PdAuSb2(10-10) surface (P-3m1, no. 164), 14.7 Å thick film by HSE06 hybrid DFT (remark: doubtful: it includes the strain energy of another functional's geometry) => surface energy σ 0.5 J m⁻²
RuCo2Ni2Al5(110) surface (P4mm, no. 99), 8.2 Å thick film by DFT (PBEsol) => surface energy σ 2.1 J m⁻²
Rb2Se5(010) surface (C2/m, no. 12), 17.0 Å thick film by DFT (PBEsol) => surface energy σ 0.3 J m⁻²
Ni7Cu2(11-20) surface (P-31m, no. 162), 8.5 Å thick film by r2SCAN meta-GGA => surface energy σ 2.3 J m⁻²
Nb3V3Pt2 (R32), (10-10) surface, 6.1 Å film by HSE06 hybrid DFT (remark: doubtful: it includes the strain energy of another functional's geometry) => surface energy σ 2.8 J m⁻²
CsRhSe2(11-20) surface (R3m, no. 160), 3.9 Å thick film by MACE-MPA-0 (machine-learned potential) => surface energy σ 0.2 J m⁻²
K2NaNbSe4(001) surface (I-42m, no. 121), 10.9 Å thick film by MS2 (remark: doubtful: it includes the strain energy of another functional's geometry) => surface energy σ 0.3 J m⁻²
WMo2Ge6 (Immm), (010) surface, 12.3 Å film by HSE06 hybrid DFT (remark: doubtful: it includes the strain energy of another functional's geometry) => surface energy σ 1.8 J m⁻²
Sc5Sb4Te(001) surface (I4/m, no. 87), 11.6 Å thick film by DFT (PBEsol) => surface energy σ 0.6 J m⁻²
tungsten diphosphide (WP2) (Cmc21, no. 36), (100) face, 7.9 Å thick film by PET-OMAD-S (machine-learned potential) => surface energy σ 2.5 J m⁻²
SrCuGa2Al(100) surface (I-4m2, no. 119), 10.5 Å thick film by HSE06 hybrid DFT (remark: doubtful: it includes the strain energy of another functional's geometry) => surface energy σ 1.0 J m⁻²
NiSn4(100) surface (P4/nbm, no. 125), 9.4 Å thick film by HSE03 (remark: doubtful: it includes the strain energy of another functional's geometry) => surface energy σ 0.6 J m⁻²